Calculated properties

[DFT (r2SCAN)] In solute at the Σ7(21-30)[0001] STGB in hcp Ru, one impurity atom per 0.61 nm² (remark: not checked against measurements; the host has moments that may be an artifact): free-surface segregation energy, ΔE_seg^FS, relative to substitutional solute in bulk Ru, for the lowest-energy site on either fracture surface (negative = segregation favored) = -2.85 eV